Calculated properties

saturated AlN(10-10) with one Al–NH2 bond per topmost Al and one N–H bond per topmost N, band of the N-H stretch of hydrogen-bonded NH bonded to three Al (one mode per cell) at the reacting site after the step N-H* + Hf(NEtMe)4 → N-Hf(NEtMe)3* + HNEtMe, 0.9 nm² surface cell by r2SCAN+rVV10 (remark: noisy force constants; the product may have lower forms) -> Cartesian IFC between the bonded atoms in the bond direction 34.1 eV/Å²